Simulation summary

formula; symmetry; case; method; remark; defect formation energy (effective), E_f^eff, for the on-stoichiometry crystal at 300 °C [eV]
Ni5Al3; Cmmm, #65; aluminum-on-nickel-site plus nickel monovacancy pair, with the a axis shorter than b; r²SCAN; this method missed its lab check on diffusion in compounds; 1.44